With Boltzmann equation in r2SCAN, with Ca's mass set to 24.3, we obtain for Ca4Bi2O9 (P-3c1) (temperature: 300, grain: 20, mass of: Ca, mass: 24.3) a Tr(κph)/3 at T = 300 K from the phonon Boltzmann equation at the r2SCAN level, with one atomic species assigned a different mass of 6.00 W/m·K, a r2SCAN Boltzmann-transport lattice thermal conductivity κl along the best-conducting direction at 300 K after mass substitution on one element of 6.31 W/m·K, a r2SCAN BTE phonon thermal conductivity κph in the direction of poorest heat conduction at 300 K, with one element assigned a different mass of 5.40 W/m·K, a κL,max/κL,min at 300 K (r²SCAN, BTE, mass of one element modified) of 1.17, an isotopically pure average lattice thermal conductivity at 300 K (r2SCAN, BTE, one element's mass changed) of 6.05 W/m·K and a mean fractional linewidth ⟨Γ/ω⟩ at T = 300 K from the phonon BTE (r2SCAN, one element assigned a different mass) of 1.76 %.
Calculations on Mg3MnSe4 (P-43m, No. 215) with DFT-HSE06 yield a calculated Eg of 3.3 eV.